Simulation summary

Sr$_{2}$TiN$_{2}$I$_{2}$ (space group I4/mmm), P = 10 GPa
functional: LDA
remark: doubtful: the gap is so narrow that the bands may be inverted
CBM effective mass: 0.49 m_0

Sn$_{2}$GeSiO$_{8}$ (space group Pmmm), under uniaxial strain of +1.6% in the [100] direction
functional: mBJ
CBM effective mass: 0.27 m_0

Sn$_{3}$PtS$_{8}$ (space group P$\bar{3}$m1)
functional: rVV10
CBM effective mass: 0.56 m_0

ZrHfMgSrO₆ (space group Pmm2)
functional: PBEsol
CBM effective mass: 0.45 m_0